First-principles data

aqueous-phase Si–Ge bond scission in the SiGe cluster model Si(GeH3)(OH)2-GeH3 by HF in the presence of HCl, microsolvated by 3 additional H2O, c(preassociated etchant) = 1 mol/L, associative path by PBE0-D3(BJ)/SMD//B3LYP-D4 (remark: this method missed its lab check; ωB97M-V's barriers for Ge and SiGe are far above those from measured etch rates) -> log10 of the Eyring rate per bond in s⁻¹ (25 °C, 1 mol/L of preassociated etchant) -0.9
H3PO4-mediated In–O bond scission in the In2O3 model cluster InF2(H2O)-OIn(OH)2(H2O) in water, microsolvated by 3 extra waters, 1 mol/L etchant, metal binds the entering ligand first by r²SCAN-D4/SMD//B3LYP-D4 (remark: this method missed its lab check; the change with temperature is unreliable; the metal has fewer neighbors than in many solids, so may react far more easily than its film; the metal may hold too few waters; ωB97M-V's barriers on metals are below measured ones; forms with a further bridge, which can be much lower, were left out) -> log10 of the Eyring rate per bond in s⁻¹ (80 °C, 1 mol/L of etchant) 9.1, log10 of the Eyring rate per bond in s⁻¹ (160 °C, 1 mol/L of etchant) 9.6
rupture of the Si–O linkage of Si(C2H5)(CH3)2–OSiH3 by aqueous HF, as a cluster model of a silylated oxide or low-k film, 3 extra explicit H2O, [etchant] = 1 M, direct route, no adduct by LC-ωPBE-D3(BJ)/SMD//B3LYP-D4 (remark: this method missed its lab check; the change with temperature is unreliable) -> log10 of the Eyring rate per bond in s⁻¹ (80 °C, 1 mol/L of etchant) -4.9
silicon–oxygen bond rupture by HF2⁻ together with NH4⁺ in water for the Si(OSiH3)2(CH3)–OSiH3 cluster representing a low-k organosilicate, microsolvated by 3 additional H2O, c(preassociated etchant) = 1 mol/L, associative path by ωB97M-V/C-PCM//B3LYP-D4 (remark: this method missed its lab check; the change with temperature is unreliable) -> log10 of the Eyring rate per bond in s⁻¹ (80 °C, 1 mol/L of preassociated etchant) 1.3
NH3-assisted Al-N hydrolysis step in aqueous etching of AlN (modeled by the Al(OH)2(H2O)-NHAl(OH)2(H2O) cluster), hydrolytic pathway, 1 M etchant, 3 added explicit waters by r²SCAN-D4/SMD//B3LYP-D4 (remark: this method missed its lab check; the metal has fewer neighbors than in many solids, so may react far more easily than its film; the metal may hold too few waters; ωB97M-V's barriers on metals are below measured ones; forms with a further bridge, which can be much lower, were left out) -> log10 of the Eyring rate per bond in s⁻¹ (25 °C, 1 mol/L of etchant) 5.3
reaction of HCl with the hafnium silicate model compound Hf(OSiH3)2(OH)-OSiH3 to break the Hf–O bond under aqueous conditions, 3 additional explicit water molecules, 1 M preassociated etchant, incoming ligand binds to the metal first by PBE0-D3(BJ)/SMD//B3LYP-D4 (remark: this method missed its lab check; the change with temperature is unreliable; the metal has fewer neighbors than in many solids, so may react far more easily than its film; the metal may hold too few waters; ωB97M-V's barriers on metals are below measured ones; forms with a further bridge, which can be much lower, were left out) -> log10 of the Eyring rate per bond in s⁻¹ (80 °C, 1 mol/L of preassociated etchant) 1.6
water-phase oxidation of Si-H in the SiGe model cluster Si(GeH3)3-H by H2O2 with HF, one-step oxidation mechanism, with 3 additional explicit waters, etchant as a preformed complex at 1 M by r²SCAN-D4/SMD//B3LYP-D4 (remark: this method missed its lab check; the change with temperature is unreliable) -> log10 of the Eyring rate per bond in s⁻¹ (80 °C, 1 mol/L of preassociated etchant) -3.8
reaction of H3PO4 with the gallium silicate model compound Ga(OH)2(H2O)-OSi(OH)3 to break the Ga–O bond under aqueous conditions, microsolvated by 3 extra waters, 1 mol/L etchant, metal binds the entering ligand first by ωB97M-V/C-PCM//B3LYP-D4 (remark: this method missed its lab check; the change with temperature is unreliable; the metal has fewer neighbors than in many solids, so may react far more easily than its film; the metal may hold too few waters; ωB97M-V's barriers on metals are below measured ones; forms with a further bridge, which can be much lower, were left out) -> log10 of the Eyring rate per bond in s⁻¹ (80 °C, 1 mol/L of etchant) 7.6, log10 of the Eyring rate per bond in s⁻¹ (160 °C, 1 mol/L of etchant) 8.4